DFT results

PET-OMAD-S (machine-learned potential) run on ferroelectric LiNbO3 in R3c, (11-20) surface, 7.7 Å film finished: surface energy = 1.21 J/m2
PBEsol run on TlBiTe₂ in R-3m, #166, (11-20) facet, 4.5 Å slab finished: ionization potential = 4.71 eV
r2SCAN+rVV10 run on MoSeS in C2/m, sheet, 2 layers finished: ionization potential = 5.46 eV
optB88-vdW run on Cd₂TeSe in P-4m2, #115 finished: transverse speed of sound in a polycrystal = 1.521 km/s, elastic Debye temperature = 158.7 K
r2SCAN run on TaNbC₂ in P-6m2, #187, (11-20) facet, 7.4 Å slab finished: theoretical band gap = 0.00 eV
MACE-MPA-0 (machine-learned potential) run on Zr₃Si₃N₈ in Pm, #6 finished: volume = 13.9 Å³/atom
r2SCAN run on VNbO4 in F222 finished: magnetic moment = 0.33 μB/atom
PET-OMat-S (machine-learned potential) run on SiGe5C2 in P-42m finished: bulk modulus = 98 GPa